## tetragonal RhGaO4 in I41md, (100) facet, 9.5 Å film
HSE results
DOS near E_F (about ±0.2 eV): 0.386 states/eV per atom

## tetragonal dinickel boride in I4/mcm, germanium-on-nickel substitution, 1 in 16
r2SCAN+rVV10 results
DOS near E_F (about ±0.4 eV): 0.500 states/eV per atom